- Ba2Ca2Ni13 (space group No. 166): r2SCAN meta-GGA Wulff-averaged surface energy 0.30 J m-2, percentage area of the main crystallographic form in the equilibrium habit 83 %, Wulff shape flatness 9.31, crystal elongation from the Wulff construction 1, Wadell sphericity of the Wulff polyhedron 0.46
- Ag2HgSnTe4 (space group No. 111): r2SCAN+rVV10 (remark: with most of the surface rearranged) Wulff-averaged surface energy 0.25 J m-2, percentage area of the main crystallographic form in the equilibrium habit 56 %, Wulff shape flatness 1.34, crystal elongation from the Wulff construction 1, Wadell sphericity of the Wulff polyhedron 0.82, E_form (5 nm NP) -0.044 eV per atom
- Bi2GeMoO8 (space group No. 11): r2SCAN meta-GGA Wulff-averaged surface energy 0.28 J m-2, percentage area of the main crystallographic form in the equilibrium habit 55 %, Wulff shape flatness 1.95, crystal elongation from the Wulff construction 1.42, Wadell sphericity of the Wulff polyhedron 0.76, E_form (5 nm NP) -1.677 eV per atom
- HgSn2Ge12As2 (space group No. 164): r2SCAN+rVV10 Wulff-averaged surface energy 0.53 J m-2, percentage area of the main crystallographic form in the equilibrium habit 63 %, Wulff shape flatness 3.16, crystal elongation from the Wulff construction 1, E_form (5 nm NP) 0.144 eV per atom
- Pa2GeO6 (space group No. 2): r2SCAN meta-GGA Wulff-averaged surface energy 0.20 J m-2, percentage area of the main crystallographic form in the equilibrium habit 82 %, Wulff shape flatness 8.11, crystal elongation from the Wulff construction 1.12, Wadell sphericity of the Wulff polyhedron 0.47
- BaCu2O4 (space group No. 74), face: (0 3 1): r2SCAN+U Wulff-averaged surface energy 0.59 J m-2, percentage area of the main crystallographic form in the equilibrium habit 81 %, Wulff shape flatness 1.01, Wadell sphericity of the Wulff polyhedron 0.75, E_form (5 nm NP) -1.289 eV per atom, A({031})/A_total from the Wulff construction 0.0 %
- AlV2O4 (space group No. 11): r2SCAN meta-GGA Wulff-averaged surface energy 1.22 J m-2, percentage area of the main crystallographic form in the equilibrium habit 50 %, Wulff shape flatness 1.42, crystal elongation from the Wulff construction 1.06, E_form (5 nm NP) -2.650 eV per atom
- ordered CaSn1.5Ge0.5P2 (space group No. 166): r2SCAN meta-GGA Wulff-averaged surface energy 0.27 J m-2, percentage area of the main crystallographic form in the equilibrium habit 54 %, Wulff shape flatness 2.33, crystal elongation from the Wulff construction 1, Wadell sphericity of the Wulff polyhedron 0.76, E_form (5 nm NP) -0.495 eV per atom
- La2Hf3Nb2N7 (space group No. 6): r2SCAN meta-GGA Wulff-averaged surface energy 1.27 J m-2, percentage area of the main crystallographic form in the equilibrium habit 56 %, Wulff shape flatness 1.2, crystal elongation from the Wulff construction 1.02, Wadell sphericity of the Wulff polyhedron 0.84, E_form (5 nm NP) -1.470 eV per atom
- Cs2Yb6Au2SnSb3 (space group P4mm): r2SCAN+rVV10 Wulff-averaged surface energy 0.38 J m-2, percentage area of the main crystallographic form in the equilibrium habit 63 %, Wulff shape flatness 3.88, crystal elongation from the Wulff construction 1, Wadell sphericity of the Wulff polyhedron 0.69, E_form (5 nm NP) -0.820 eV per atom
- Ca3MoO6 (space group No. 148): r2SCAN+U Wulff-averaged surface energy 0.98 J m-2, percentage area of the main crystallographic form in the equilibrium habit 40 %, Wulff shape flatness 1, crystal elongation from the Wulff construction 1, Wadell sphericity of the Wulff polyhedron 0.94, E_form (5 nm NP) -2.810 eV per atom
- ZrTa2 (space group No. 139): r2SCAN meta-GGA Wulff-averaged surface energy 1.90 J m-2, percentage area of the main crystallographic form in the equilibrium habit 34 %, Wulff shape flatness 1.45, crystal elongation from the Wulff construction 1, Wadell sphericity of the Wulff polyhedron 0.90, E_form (5 nm NP) 0.377 eV per atom
- KVTeO5 (space group No. 14): r2SCAN+rVV10 Wulff-averaged surface energy 0.50 J m-2, percentage area of the main crystallographic form in the equilibrium habit 27 %, Wulff shape flatness 1.08, crystal elongation from the Wulff construction 1.44, Wadell sphericity of the Wulff polyhedron 0.91, E_form (5 nm NP) -1.984 eV per atom
- Sr(NO3)2 (space group No. 205): r2SCAN+rVV10 Wulff-averaged surface energy 0.38 J m-2, percentage area of the main crystallographic form in the equilibrium habit 59 %, Wulff shape flatness 1, crystal elongation from the Wulff construction 1, Wadell sphericity of the Wulff polyhedron 0.93, E_form (5 nm NP) -1.192 eV per atom
- NaAlGe (space group No. 129): r2SCAN+rVV10 Wulff-averaged surface energy 0.56 J m-2, percentage area of the main crystallographic form in the equilibrium habit 40 %, Wulff shape flatness 1.96, crystal elongation from the Wulff construction 1, Wadell sphericity of the Wulff polyhedron 0.87, E_form (5 nm NP) -0.155 eV per atom
- LaNb3O6 (space group No. 193): r2SCAN meta-GGA Wulff-averaged surface energy 1.74 J m-2, percentage area of the main crystallographic form in the equilibrium habit 38 %, Wulff shape flatness 1.08, crystal elongation from the Wulff construction 1, Wadell sphericity of the Wulff polyhedron 0.94, E_form (5 nm NP) -2.802 eV per atom
- Bi6CuZr6S19Cl5 (space group P21/m): r2SCAN+rVV10 (remark: with most of the surface rearranged) Wulff-averaged surface energy 0.31 J m-2, percentage area of the main crystallographic form in the equilibrium habit 32 %, Wulff shape flatness 1.16, crystal elongation from the Wulff construction 2.53, Wadell sphericity of the Wulff polyhedron 0.80, E_form (5 nm NP) -1.136 eV per atom
- Ba4AgSc2O7Br2 (space group No. 107): r2SCAN+rVV10 Wulff-averaged surface energy 0.45 J m-2, percentage area of the main crystallographic form in the equilibrium habit 68 %, Wulff shape flatness 4.01, crystal elongation from the Wulff construction 1, Wadell sphericity of the Wulff polyhedron 0.67, E_form (5 nm NP) -2.797 eV per atom
- LiTiW6Si14N28 (space group No. 146): r2SCAN+rVV10 (remark: with most of the surface rearranged) Wulff-averaged surface energy 0.73 J m-2, percentage area of the main crystallographic form in the equilibrium habit 85 %, Wulff shape flatness 10.35, crystal elongation from the Wulff construction 1, Wadell sphericity of the Wulff polyhedron 0.43
- FeNi2Te (space group No. 63): r2SCAN meta-GGA Wulff-averaged surface energy 0.68 J m-2, percentage area of the main crystallographic form in the equilibrium habit 60 %, Wulff shape flatness 3.13, crystal elongation from the Wulff construction 1.02, Wadell sphericity of the Wulff polyhedron 0.74, E_form (5 nm NP) 0.032 eV per atom
- CaCuF4 (space group No. 140): r2SCAN meta-GGA Wulff-averaged surface energy 0.67 J m-2, percentage area of the main crystallographic form in the equilibrium habit 41 %, Wulff shape flatness 1, crystal elongation from the Wulff construction 1.06, Wadell sphericity of the Wulff polyhedron 0.94, E_form (5 nm NP) -2.994 eV per atom
- Rb2Mo3O10 (space group No. 62): r2SCAN+U+rVV10 Wulff-averaged surface energy 0.35 J m-2, percentage area of the main crystallographic form in the equilibrium habit 56 %, Wulff shape flatness 1.28, crystal elongation from the Wulff construction 1.58, Wadell sphericity of the Wulff polyhedron 0.86, E_form (5 nm NP) -2.012 eV per atom
- NaSc36As32Te8 (space group No. 156): r2SCAN+rVV10 Wulff-averaged surface energy 0.42 J m-2, percentage area of the main crystallographic form in the equilibrium habit 66 %, Wulff shape flatness 4.29, crystal elongation from the Wulff construction 1, Wadell sphericity of the Wulff polyhedron 0.62, E_form (5 nm NP) -1.415 eV per atom
- KRh14Te2 (space group No. 123): r2SCAN+rVV10 Wulff-averaged surface energy 0.91 J m-2, percentage area of the main crystallographic form in the equilibrium habit 68 %, Wulff shape flatness 4.26, crystal elongation from the Wulff construction 1, Wadell sphericity of the Wulff polyhedron 0.66, E_form (5 nm NP) 0.049 eV per atom
- BaTi3SbAs3 (space group No. 69): r2SCAN+rVV10 Wulff-averaged surface energy 0.70 J m-2, percentage area of the main crystallographic form in the equilibrium habit 62 %, Wulff shape flatness 3.15, crystal elongation from the Wulff construction 1.01, Wadell sphericity of the Wulff polyhedron 0.73, E_form (5 nm NP) -0.876 eV per atom
- CsSc18As12Te9 (space group No. 189): r2SCAN+rVV10 Wulff-averaged surface energy 0.43 J m-2, percentage area of the main crystallographic form in the equilibrium habit 67 %, Wulff shape flatness 3.63, crystal elongation from the Wulff construction 1, Wadell sphericity of the Wulff polyhedron 0.69, E_form (5 nm NP) -1.384 eV per atom
- Cu5Sn4Bi2 (space group No. 164): r2SCAN+rVV10 (remark: with most of the surface rearranged) Wulff-averaged surface energy 0.64 J m-2, percentage area of the main crystallographic form in the equilibrium habit 47 %, Wulff shape flatness 2.12, crystal elongation from the Wulff construction 1, Wadell sphericity of the Wulff polyhedron 0.84, E_form (5 nm NP) 0.152 eV per atom
- WMo2O6 (space group No. 87): r2SCAN+U Wulff-averaged surface energy 0.92 J m-2, percentage area of the main crystallographic form in the equilibrium habit 30 %, Wulff shape flatness 1, crystal elongation from the Wulff construction 1.53, Wadell sphericity of the Wulff polyhedron 0.93, E_form (5 nm NP) -1.890 eV per atom
- ordered Sc2HfC2I0.5Br0.5 (space group No. 51): r2SCAN meta-GGA Wulff-averaged surface energy 0.53 J m-2, percentage area of the main crystallographic form in the equilibrium habit 73 %, Wulff shape flatness 4.91, crystal elongation from the Wulff construction 1.09, Wadell sphericity of the Wulff polyhedron 0.60, E_form (5 nm NP) -0.944 eV per atom
- Tl2S (space group No. 194): r2SCAN+rVV10 Wulff-averaged surface energy 0.29 J m-2, percentage area of the main crystallographic form in the equilibrium habit 43 %, Wulff shape flatness 2.3, crystal elongation from the Wulff construction 1, Wadell sphericity of the Wulff polyhedron 0.85, E_form (5 nm NP) -0.325 eV per atom
- Bi2Se3 (space group No. 11): r2SCAN+rVV10 Wulff-averaged surface energy 0.33 J m-2, percentage area of the main crystallographic form in the equilibrium habit 44 %, Wulff shape flatness 2.04, crystal elongation from the Wulff construction 1.1, Wadell sphericity of the Wulff polyhedron 0.82, E_form (5 nm NP) -0.306 eV per atom
- Zr3TaC4 (space group Pm-3m): DFT-LDA Wulff-averaged surface energy 1.88 J m-2, percentage area of the main crystallographic form in the equilibrium habit 100 %, Wulff shape flatness 1, crystal elongation from the Wulff construction 1, Wadell sphericity of the Wulff polyhedron 0.81, E_form (5 nm NP) -0.670 eV per atom